Simulation summary

r2SCAN+rVV10 run on C8H3Cl3N2O2 (P-1, #2) finished: mh at 5° to [100] = 1.2 mₑ, mh* (12° from b*) = 5.5 mₑ, effective hole mass along a direction tilted 10° from the normal to the a–b plane = 14 mₑ
r2SCAN+U+rVV10 run on Cs2MoBr2Cl4 (I4/mmm, #139) finished: ab-plane hole mass = 3.5 mₑ, hole effective mass along [001] = 14 mₑ
r²SCAN run on RbLaO2 (R-3m, #166) finished: ab-plane hole mass = 1.9 mₑ, hole effective mass along [001] = 3.1 mₑ
r²SCAN run on Rb3PbF7 (Cm, #8) finished: effective hole mass along a direction tilted 4° from the normal to the a–b plane = 10 mₑ, hole effective mass along the b axis = 20 mₑ
r2SCAN+rVV10 run on PbBi4S7 (Cm, #8) finished: hole effective mass along the b axis = 0.81 mₑ, hole effective mass along [001] = 0.94 mₑ, effective hole mass mh along the reciprocal axis a* = 0.97 mₑ
r²SCAN run on Ba5Nb2O10 (Cmc21, #36) finished: hole effective mass along [001] = 11 mₑ
r2SCAN+rVV10 run on C15H11N5O (P-1, #2) finished: mh* at 3° from [110] = 1.1 mₑ, mh at 23° to [100] = 7.9 mₑ
r2SCAN+U+rVV10 run on SnVI4 (C2/m, #12) finished: hole eff. mass (14° from bc-plane normal) = 1.2 mₑ, hole effective mass along the b axis = 1.6 mₑ, hole mass 14° off the c-axis = 2.6 mₑ
r²SCAN run on Bi9Si6O26 (P1) finished: mh* (20° from b*) = 2.9 mₑ, mh* at 11° from [011] = 4.8 mₑ, hole eff. mass (2° from bc-plane normal) = 12 mₑ
r²SCAN run on K3Y(BO3)2 (Pnnm, #58) finished: hole effective mass along [001] = 1.4 mₑ, hole effective mass along the b axis = 1.6 mₑ, effective hole mass parallel to a = 8.4 mₑ
r2SCAN+rVV10 run on YPaS4 (C2/m) finished: effective hole mass along a direction tilted 3° from the normal to the a–b plane = 0.55 mₑ, hole effective mass along the b axis = 0.87 mₑ, mh at 3° to [100] = 2.6 mₑ
r²SCAN run on RbTlCO3 (C2/m, #12) finished: effective hole mass parallel to a = 2.0 mₑ, hole effective mass along the b axis = 2.2 mₑ, hole effective mass mh* normal to the (001) plane = 40 mₑ
r2SCAN+rVV10 run on RbKRuCl6 (P312, #149) finished: ab-plane hole mass = 17 mₑ, hole effective mass along [001] = 42 mₑ
r²SCAN run on MgBeS2 (P-4m2, #115) finished: ab-plane hole mass = 0.85 mₑ, hole effective mass along [001] = 1.8 mₑ
r2SCAN+rVV10 run on Ba2InAsTe5 (Cmc21, #36) finished: hole effective mass along [001] = 0.38 mₑ, effective hole mass parallel to a = 0.42 mₑ
r2SCAN+rVV10 run on C32H26CoF6N4O6 (P-1) finished: mh* at 23° from [110] = 8.6 mₑ, mh* at 16° from [1−10] = 29 mₑ
r²SCAN run on YTaO4 (P21/c, #14) finished: hole effective mass along the b axis = 2.0 mₑ, mh at 2° to [100] = 4.7 mₑ, effective hole mass along a direction tilted 2° from the normal to the a–b plane = 8.8 mₑ
r2SCAN+U run on LiY2MoO6 (P21/c, #14) finished: hole eff. mass (10° from bc-plane normal) = 9.5 mₑ, hole effective mass along the b axis = 18 mₑ, hole mass 10° off the c-axis = 32 mₑ
r2SCAN+rVV10 run on KLa2CuS4 (Cmcm) finished: effective hole mass parallel to a = 0.99 mₑ, hole effective mass along [001] = 3.8 mₑ, hole effective mass along the b axis = 16 mₑ
r2SCAN+rVV10 run on BaCaCdP2 (Cmc21) finished: hole effective mass along [001] = 0.48 mₑ, effective hole mass parallel to a = 0.48 mₑ, hole effective mass along the b axis = 0.92 mₑ
r2SCAN+rVV10 run on C4H14CdCl4N2 (P21/c, #14) finished: hole mass 6° off the c-axis = 2.9 mₑ, hole effective mass along the b axis = 2.9 mₑ, hole eff. mass (6° from bc-plane normal) = 9.9 mₑ
r²SCAN run on Ba2BeO3 (Cmce, #64) finished: effective hole mass parallel to a = 0.80 mₑ, hole effective mass along [001] = 6.7 mₑ, hole effective mass along the b axis = 11 mₑ
r2SCAN+rVV10 run on In2AlCrTe6 (C2/c, #15) finished: hole effective mass along the b axis = 0.41 mₑ, effective hole mass parallel to a = 0.47 mₑ, hole effective mass mh* normal to the (001) plane = 4.5 mₑ
r²SCAN run on CsH2PO3Se (Cm, #8) finished: mh at 2° to [100] = 3.3 mₑ, hole effective mass along the b axis = 3.8 mₑ, effective hole mass along a direction tilted 2° from the normal to the a–b plane = 29 mₑ
r2SCAN+rVV10 run on C18H16Cl2 (P-1, #2) finished: effective hole mass parallel to a = 5.3 mₑ, hole mass mh at 9° off the b-axis = 12 mₑ, effective hole mass along a direction tilted 5° from the normal to the a–b plane = 28 mₑ
r2SCAN+rVV10 run on β-glycine (C2H5O2N) (P21, #4) finished: hole mass 4° off the c-axis = 1.7 mₑ, hole eff. mass (4° from bc-plane normal) = 11 mₑ, hole effective mass along the b axis = 19 mₑ
r2SCAN+rVV10 run on B2O3 (C2/m, #12) finished: hole effective mass along the b axis = 0.61 mₑ
r2SCAN+rVV10 run on K3YU2Te6 (C2/m) finished: effective hole mass parallel to a = 4.5 mₑ, hole effective mass along the b axis = 4.7 mₑ
r2SCAN+rVV10 run on C16H15N3O (P-1, #2) finished: effective hole mass along a direction tilted 17° from the normal to the a–b plane = 13 mₑ, mh at 16° to [100] = 35 mₑ
r²SCAN run on Li7NpSe6 (R3, #146) finished: ab-plane hole mass = 6.2 mₑ, hole effective mass along [001] = 1.3 mₑ
r2SCAN+rVV10 run on Mg3SnTe4 (P2/c, #13) finished: mh* at 7° from [10−1] = 0.36 mₑ, mh* at 7° from [101] = 0.41 mₑ, hole effective mass along the b axis = 0.78 mₑ
r²SCAN run on RbHTeOF4 (C2/c, #15) finished: hole effective mass along the b axis = 1.7 mₑ, hole effective mass along [001] = 8.9 mₑ